DFT results

With PBE, we obtain for La2ZnTi3O10 (I-4m2, No. 119) (at 12 GPa) a volume of 11.6 Å³/atom.